DFT results

DFT (r2SCAN) run on fcc Cu Σ5 (210)[001] symmetric tilt grain boundary with O segregant, interstitially segregated, 3.5 solute atoms per square nanometre finished: shortest O-Cu contact = 1.95 Å, net Bader charge of the O solute atom = -1.11 e, expansion normal to the boundary relative to the clean boundary = 0.17 Å